Simulation summary

We ran PBEsol on TiW in Imma (in the TiV lattice) and found that its λep is 0.619 and its mean free path of electrons at 300 K is 4.164 nm.